Calculated properties

We ran r2SCAN on cubic Ti₆Al₂O (Fm3̄m) and found that its enthalpy of formation is -0.91 eV per atom.
We ran r2SCAN on monoclinic Ca₂Ir₂Ga₃Sn (Cm) and found that its interband part of Im ε(ω) at a photon energy of 0.5 eV is 43, its interband part of Im ε(ω) at a photon energy of 0.75 eV is 25, its interband part of Im ε(ω) at a photon energy of 1 eV is 24, its interband part of Im ε(ω) at a photon energy of 1.25 eV is 22, its interband part of Im ε(ω) at a photon energy of 1.5 eV is 23 and its interband part of Im ε(ω) at a photon energy of 2 eV is 13.
When trigonal Y₃Bi₂As (P3̄m1) is calculated with r2SCAN+rVV10, the small-sphere absorption in water over the 400–700 nm range is 12 μm²/μm³ and the small-sphere absorption in water over the 700–1350 nm range is 4.7 μm²/μm³.
When tetragonal Zr₄IrZn (I422) is calculated with r2SCAN, the unscreened plasma frequency is 2.56 eV, the root-mean-square Fermi velocity is 2.33 ×10⁵ m/s, the product of electrical resistivity ρ and carrier mean free path λ is 19.0 ×10⁻¹⁶ Ω m², the min. plasma freq. is 2.12 eV, the ωp,max is 3.27 eV and the electrical resistivity times electron mean free path (ρ·λ) for transport along the best axis is 12.3 ×10⁻¹⁶ Ω m².
When rhombohedral Cs₃VBr₆ (R3̄c) is calculated with r2SCAN+U+rVV10, the average Bader volume per Cs atom is 38.3 Å^3, the average Bader volume per V atom is 10.4 Å^3 and the average Bader volume per Br atom is 39.3 Å^3.
When orthorhombic Mg₂CrB₆ (Pbam) is calculated with r2SCAN, the net spin moment is 0.00 Bohr magnetons per atom.
We ran r2SCAN on SrRh2B2 (I4/mmm) and found that its average partial charge on strontium by Bader partitioning is 1.43 e, its average partial charge on rhodium by Bader partitioning is -0.49 e and its average partial charge on boron by Bader partitioning is -0.22 e.
We ran r2SCAN on tetragonal NbNi₂Si₂ (I4/mmm) and found that its bulk elastic modulus is 209 GPa.
We ran r2SCAN on tetragonal TaNi₂Pt (I4̄m2) and found that its enthalpy of formation is -0.53 eV per atom.
When tetragonal MnNiAl₂ (P4/mmm) is calculated with r2SCAN, the ρλ product along the least favorable axis is 10.5 ×10⁻¹⁶ Ω m² and the current spin polarisation P is 31 %.
We ran r2SCAN on hexagonal Y₂Ru₃Al (P6₃/mmc) and found that its bare intraband plasma frequency ħω_p is 3.56 eV, its lowest bare plasma energy over all polarisations is 3.09 eV, its lowest-energy plasmon is 14.90 eV, its LSPR quality factor −ε′/ε″ (λ = 633 nm) is 0.13, its absorptance averaged over the solar spectrum in the opaque limit is 37 % and its daylight transmission at 10 nm thickness is 19 %.
When monoclinic Pb₃(XeF₂)₁₁(PF₆)₆ (C2/m) is calculated with r2SCAN+rVV10, the atomic volume is 16.2 Å^3/atom.